{"formula": "InGaZnO4 (amorphous)", "case": "O atom (neighbours Ga at 1.79 Å (which has 4 O), Zn at 1.90 Å (5 O), Zn at 2.05 Å (5 O)), defect-free, quenched sample 3, 1 eV broadening, energy scale calibrated to ZnO's measured peak", "xc": "r2SCAN with half a core hole", "remark": "such values missed their lab check; a learned potential made the glass", "O K-edge absorption onset at a cross section of 0.25 Mb [eV]": 531.81, "center of gravity of the O K-edge absorption from 528 to 548 eV [eV]": 539.14, "O K-edge XANES peak energy (peak 1 of 3) [eV]": 534.3, "energy position of oxygen K-edge XANES peak 2 of 3 [eV]": 540.3, "energy of the 3rd of 3 absorption maxima at the oxygen K edge [eV]": 544.7}